Calculated properties

Compound	Space group	Case	Functional	Volume [Å³ per atom]
Ba4 Nb1 S8 Sb1	C2/m	-1.2% uniaxial strain parallel to [010]	SevenNet-l3i5 (machine-learned potential)	28